Compound; Space group; Theory; Remark; Result
Li3EuMoN4; I222, orthorhombic; r²SCAN; -; "maximum local moment m_max 6.19 μ_B; saturation magnetic polarisation Js 0.65 T; absolute spin polarisation at the Fermi level 100 %; E(lowest non-FM order) − E(FM) 17 meV per magnetic atom"
KCrCl3; Cc, monoclinic; r2SCAN+U; -; "maximum local moment m_max 3.45 μ_B; saturation magnetic polarisation Js 0.00 T; E(lowest non-FM order) − E(FM) -11 meV per magnetic atom"
U3P3S; R3c; r²SCAN; -; "maximum local moment m_max 2.12 μ_B; saturation magnetic polarisation Js 0.56 T; absolute spin polarisation at the Fermi level 100 %; E(lowest non-FM order) − E(FM) 67 meV per magnetic atom"
Fe3O2F5; C2, monoclinic; r2SCAN+U; -; "maximum local moment m_max 4.00 μ_B; saturation magnetic polarisation Js 0.00 T; E(lowest non-FM order) − E(FM) -200 meV per magnetic atom"
LiMnNbTe4; I-4, tetragonal; r²SCAN; -; "maximum local moment m_max 4.34 μ_B; saturation magnetic polarisation Js 0.00 T; E(lowest non-FM order) − E(FM) -7 meV per magnetic atom"
MgHfFe4; F-43m, cubic; r²SCAN; -; "maximum local moment m_max 2.49 μ_B; saturation magnetic polarisation Js 1.11 T; absolute spin polarisation at the Fermi level 68 %; E(lowest non-FM order) − E(FM) 44 meV per magnetic atom"
Ni6SiSe2; I4mm, tetragonal; r²SCAN; the magnetic order is undecided; "maximum local moment m_max 0.10 μ_B; saturation magnetic polarisation Js 0.01 T; absolute spin polarisation at the Fermi level 9 %; E(lowest non-FM order) − E(FM) 0.0 meV per magnetic atom"
ThFe12; P6/mmm, hexagonal; r²SCAN; -; "maximum local moment m_max 2.99 μ_B; saturation magnetic polarisation Js 2.04 T; absolute spin polarisation at the Fermi level 46 %; E(lowest non-FM order) − E(FM) 66 meV per magnetic atom"
MnFe3As4; P21/m; r²SCAN; -; "maximum local moment m_max 3.18 μ_B; saturation magnetic polarisation Js 0.00 T; absolute spin polarisation at the Fermi level 0.0 %; E(lowest non-FM order) − E(FM) -70 meV per magnetic atom"
Ti2CoIr; Fm-3m; r²SCAN; -; "maximum local moment m_max 1.63 μ_B; saturation magnetic polarisation Js 0.35 T; absolute spin polarisation at the Fermi level 66 %; E(lowest non-FM order) − E(FM) 26 meV per magnetic atom"
MnBr3; R-3c, rhombohedral; r²SCAN; -; "maximum local moment m_max 3.94 μ_B; saturation magnetic polarisation Js 0.44 T; absolute spin polarisation at the Fermi level 100 %; E(lowest non-FM order) − E(FM) 20 meV per magnetic atom"
Li2Mn7Bi8; P-3m1, trigonal; r2SCAN+rVV10; -; "maximum local moment m_max 4.10 μ_B; saturation magnetic polarisation Js 0.81 T; absolute spin polarisation at the Fermi level 29 %; E(lowest non-FM order) − E(FM) 72.6 meV per magnetic atom"
K3RuO4; P-1, triclinic; r²SCAN; -; "maximum local moment m_max 0.47 μ_B; saturation magnetic polarisation Js 0.00 T; E(lowest non-FM order) − E(FM) -1.4 meV per magnetic atom"
Na6Cu9(PO4)8; P-1; r²SCAN; the magnetic order is undecided; "maximum local moment m_max 0.70 μ_B; saturation magnetic polarisation Js 0.02 T; E(lowest non-FM order) − E(FM) -10 meV per magnetic atom"
NaCo2MnO6; P1; r2SCAN+U; -; "maximum local moment m_max 2.63 μ_B; saturation magnetic polarisation Js 0.20 T; E(lowest non-FM order) − E(FM) -6 meV per magnetic atom"
RbCr5Te8; C2/m; r²SCAN; -; "maximum local moment m_max 3.22 μ_B; saturation magnetic polarisation Js 0.45 T; absolute spin polarisation at the Fermi level 99 %; E(lowest non-FM order) − E(FM) 12 meV per magnetic atom"